Computed values

| Crystal | Space group | System | Method | Remark | Result |
|---|---|---|---|---|---|
| WSe2 | - | Se recoil, 2H, PKA with 3 W neighbours, 150 atoms, T = 0 K, r2SCAN+rVV10 lattice, direction [-0.18 -0.82 1 0.12], 50° from the closest bond vector, passing 0.8 Å from the W atom 4.1 Å ahead, one run with E_PKA = 51.4 eV | PBEsol on r²SCAN geometries | not checked against measurements | stored defect energy after relaxation 6.29 eV |
| cubic InP | F-43m | P recoil, E_PKA = 17.2 eV, one run, T = 0 K, 144 atoms, CN = 4 (In), initial velocity ≈3° off [110] and 33° off the PKA→bonded neighbor vector, impact parameter b = 0.2 Å to P 4.2 Å ahead | PBEsol on r²SCAN geometries | not checked against measurements | stored defect energy after relaxation 4.72 eV |
| BN | - | N recoil, hexagonal BN structure, bonded to 3 B, 192-atom cell at 0 K, at r2SCAN+rVV10's lattice, kicked about 3° off [-1010], 3° from pointing at a bonded neighbour, on a line that passes 0.1 Å from the B atom 1.4 Å ahead | r²SCAN molecular dynamics | not checked against measurements | stored defect energy after relaxation (88.7 eV PKA) 10.98 eV |
| GaSb | F-43m | recoiling Ga atom, bonded to 4 Sb, 144-atom cell at 0 K, kicked about 3° off [-1-1-1], 68° from pointing at a bonded neighbour, on a line that passes 2.3 Å from the Sb atom 4.5 Å ahead, one trajectory after a recoil of 6.31 eV | r²SCAN | not checked against measurements | stored defect energy after relaxation 4.08 eV |
| GaN | P63mc | recoiling Ga atom, wurtzite structure, bonded to 4 N, 192-atom cell at 0 K, kicked about 3° off [10-10], 59° from pointing at a bonded neighbour, on a line that passes 0.6 Å from the N atom 3.7 Å ahead, one trajectory after a recoil of 51.4 eV | HSE06 on r²SCAN geometries | not checked against measurements | stored defect energy after relaxation 16.48 eV |
| SiO2 | - | Si recoil, alpha-quartz phase, 4 bonds to oxygen, simulation cell of 180 atoms at 0 K, initial velocity roughly 3° from [0001] and 42° from head-on to a bonded neighbour, O atom 4.3 Å forward along that line and 0.9 Å off it, one run with recoil energy 46.9 eV | HSE06 on r²SCAN geometries | not checked against measurements | stored defect energy after relaxation 18.04 eV |
| Si2N2O | - | recoiling Si atom, sinoite structure, axes c < b < a, bonded to 3 N and 1 O, 200-atom cell at 0 K, kicked about 3° off the line of one of its bonds, away from that neighbour, 68° from pointing at a bonded neighbour, 81° from the c axis, on a line that passes 1.6 Å from the N atom 0.7 Å ahead, one trajectory after a recoil of 42.8 eV | PBEsol on r²SCAN geometries | not checked against measurements | stored defect energy after relaxation 19.63 eV |
| AlF3 | - | Al recoil, α-AlF3, CN = 6 (F), 176 atoms, 0 K, knock-on along the Miller–Bravais direction [1 -0.14 -0.86 -0.18], 22° from the closest bond, miss distance 0.5 Å to the F atom 4.1 Å in front, one MD run with 56.3 eV PKA energy | HSE06 on r²SCAN geometries | not checked against measurements | stored defect energy after relaxation 5.54 eV |